Compound & System & Method & Remark & Result \\
\hline
α-quartz SiO2(0001) with 9.7 geminal silanols per nm² & reaction O-H* + Si2Cl6 → O-Si(SiCl3)Cl2* + HCl (first ligand exchange; SiCl3 = trichlorosilyl), 1.44 nm² cell & RPBE//r2SCAN+rVV10 & not checked against measurements & ΔE_ads before reaction (negative if bound) 0.47 eV; net reaction energy including product desorption, from separated reactants to separated products 0.78 eV; energy of reaction from isolated reactants to isolated products, at the best site identified 0.57 eV; reaction energy to the adsorbed product state, referenced to the separated reactants, before desorption 0.81 eV; desorption energy of the volatile product -0.03 eV \\
H-terminated Si(110) (one H per surface Si atom) & etch step (*Si)(*SiH)2SiBr + Br2(g) → (*Si)(*SiH)SiBr2 + *SiHBr (Br2 breaking the Si-Si chain bond), 1.25 nm² surface cell & HSE06-D3(BJ)//r2SCAN+rVV10 & not checked against measurements & energy of adsorption before reaction (negative = favourable) -0.36 eV; reaction energy at the most favourable site found (product relative to separated reactants) -0.82 eV \\
β-Si₃N₄(0001) bearing 6.0 NH₂ groups and 6.0 NH groups per nm² & reaction N-H* + Sb(NMe2)3 → N-Sb(NMe2)2* + HNMe2 (first ligand exchange), 1.50 nm² surface cell & ωB97M-V//r2SCAN+rVV10 & not checked against measurements & ΔE_ads before reaction (negative if bound) -0.74 eV; net reaction energy including product desorption, from separated reactants to separated products -0.63 eV; energy of reaction from isolated reactants to isolated products, at the best site identified -0.67 eV; reaction energy to the adsorbed product state, referenced to the separated reactants, before desorption -0.12 eV \\